DFT results

Calculations on a (11-20) slab of PtPd<sub>3</sub> (space group No. 187) (5.5 Å film) with optB88-vdW yield a N(E) within ~0.2 eV of E<sub>F</sub> of 1.935 states/eV per atom. With DFT (LDA), we obtain for the (11-20) surface of Ta2CN (space group P-6m2) (7.4 Å film) a N(E) within ~0.2 eV of E<sub>F</sub> of 0.601 states/eV per atom. Calculations on a (110) slab of La<sub>6</sub>CN<sub>2</sub> (space group No. 2) (9.3 Å film) with hybrid DFT (HSE06) (remark: doubtful: the cells may differ in a second way, such as a distortion that only some of them made, so their differences needn't come from the stated change) yield a N(E) within ~0.2 eV of E<sub>F</sub> of 0.717 states/eV per atom. With DFT (r2SCAN), we obtain for a (100) slab of cobalt ditelluride (space group No. 12) (9.6 Å film) a N(E) within ~0.2 eV of E<sub>F</sub> of 0.607 states/eV per atom. Calculations on the (11-20) surface of YAgAl4Ge2 (space group R-3m) (4.2 Å film) with DFT (r2SCAN) yield a N(E) within ~0.2 eV of E<sub>F</sub> of 0.498 states/eV per atom. With HSE12s, we obtain for the (010) surface of Hf3TaNb2C6 (space group C2/m) (14.4 Å film) a N(E) within ~0.2 eV of E<sub>F</sub> of 0.227 states/eV per atom. Calculations on a (11-20) slab of RhPt<sub>3</sub> (space group No. 166) (8.2 Å film) with mBEEF yield a N(E) within ~0.2 eV of E<sub>F</sub> of 1.752 states/eV per atom. Calculations on a (100) slab of YPtAg<sub>2</sub> (space group No. 139) (8.0 Å film) with DFT-PBEsol yield a N(E) within ~0.2 eV of E<sub>F</sub> of 0.546 states/eV per atom. With hybrid DFT (HSE06), we obtain for the (111) surface of Mn2Rh6B (space group Fm-3m) (4.5 Å film) a N(E) within ~0.2 eV of E<sub>F</sub> of 0.476 states/eV per atom, a spin polarization ratio near the Fermi energy of -17.70 % and a highest spin magnetic moment among all atomic sites of 4.462 Bohr magnetons. Calculations on a (100) slab of Sr<sub>2</sub>Pd<sub>2</sub>Ga (space group No. 15) (9.8 Å film) with DFT (r2SCAN) yield a N(E) within ~0.2 eV of E<sub>F</sub> of 0.496 states/eV per atom. Calculations on a (100) slab of Pd<sub>4</sub>Ag<sub>3</sub>Ga (space group No. 139) (6.2 Å film) with DFT (r2SCAN) yield a N(E) within ~0.2 eV of E<sub>F</sub> of 0.280 states/eV per atom. Calculations on a (0001) slab of V<sub>3</sub>Se<sub>4</sub> (space group No. 176) (8.3 Å film) with DFT-PBEsol yield a N(E) within ~0.2 eV of E<sub>F</sub> of 0.733 states/eV per atom, a spin polarization ratio near the Fermi energy of 27.57 % and a highest spin magnetic moment among all atomic sites of 1.198 Bohr magnetons. Calculations on a (001) slab of AuAl<sub>8</sub> (space group No. 139) (8.0 Å film) with MGGAC yield a N(E) within ~0.2 eV of E<sub>F</sub> of 0.415 states/eV per atom. Calculations on the (11-20) surface of Sr2NiCu (space group R3m) (6.2 Å film) with hybrid DFT (HSE06) yield a N(E) within ~0.2 eV of E<sub>F</sub> of 0.686 states/eV per atom. Calculations on a sheet of LuHCl (space group R-3m) (1 layer) with optPBE-vdW yield a N(E) within ~0.2 eV of E<sub>F</sub> of 0.141 states/eV per atom. With hybrid DFT (HSE06), we obtain for Ta5Co (space group C2/m) (remark: doubtful: the cells may be in different spin or electronic states, so their differences needn't come from the stated change) a N(E) within ~0.2 eV of E<sub>F</sub> of 0.493 states/eV per atom. With rVV10, we obtain for a sheet of HfZr2Se3Te3 (space group Cm) (2 layers) a N(E) within ~0.2 eV of E<sub>F</sub> of 0.229 states/eV per atom. With r2SCAN+SOC, we obtain for the (10-10) surface of MgHfSn2 (space group R-3m) (5.7 Å film) (remark: doubtful) a N(E) within ~0.2 eV of E<sub>F</sub> of 0.509 states/eV per atom. With DFT-PBEsol, we obtain for a (100) thin film of MnAl<sub>3</sub> (about 9 Å thick, with Ga for the outermost Al) a N(E) within ~0.2 eV of E<sub>F</sub> of 0.522 states/eV per atom, a spin polarization ratio near the Fermi energy of -2.87 % and a highest spin magnetic moment among all atomic sites of 2.655 Bohr magnetons. Calculations on the (001) surface of BaPd4B (space group Pnma) (17.9 Å film) with DFT-PBEsol yield a N(E) within ~0.2 eV of E<sub>F</sub> of 0.288 states/eV per atom. Calculations on a (010) thin film of Zr<sub>2</sub>O (about 8 Å thick, with Sn for the outermost Zr) with MS1 yield a N(E) within ~0.2 eV of E<sub>F</sub> of 0.450 states/eV per atom. With DFT (r2SCAN), we obtain for the (110) surface of MgPt4Pd4 (space group I4/mmm) (11.8 Å film) a N(E) within ~0.2 eV of E<sub>F</sub> of 1.263 states/eV per atom. With AM05, we obtain for the (010) surface of ZrTi2Nb6 (space group C2/m) (9.2 Å film) a N(E) within ~0.2 eV of E<sub>F</sub> of 1.453 states/eV per atom. Calculations on a (100) slab of LuCu<sub>2</sub>Si<sub>2</sub> (space group No. 139) (3.9 Å film) with hybrid DFT (HSE06) yield a N(E) within ~0.2 eV of E<sub>F</sub> of 0.191 states/eV per atom.